PBE gives triclinic CuMnO2 in P-1 (under uniaxial strain of -1.5% in the [001] direction) a maximum first-shell Cu–neighbour separation r_max of 1.841 Å and a strain averaged over the two transverse directions of 0.646 %.